With r2SCAN meta-GGA, we obtain for Hf2CoO5 (space group Cmcm) a largest spin moment on one atom of 2.700 μB.